DFT results

DFT (PBEsol) gives the neutral Cu interstitial in βII-trilithium vanadate (32 atoms per supercell) a net spin magnetization integrated over the cell of 0.998 μ_B and a highest spin magnetic moment among all atomic sites of 0.337 μ_B.

r2SCAN+rVV10 gives a neutral La-site vacancy (site 1 of 3) in La3YO6 (lanthanum yttrium oxide) (P3m1, #156) (vs. pure elements, 40 atoms/cell) an E_f of 13.51 eV.

DFT (PBE) predicts that a neutral O self-interstitial in HfZrSi2O8 (Pm, #6) (24 atoms per supercell) has a largest displacement magnitude among host-lattice atoms of 1.266 Å.

DFT (PBE) predicts that the (100) surface of FeCl2 (iron dichloride) (P42/mnm, #136) (d_slab = 8.9 Å) (remark: not the ground state; doubtful) has an average DOS within approximately ±0.2 eV of the Fermi level of 0.895 states/eV per atom.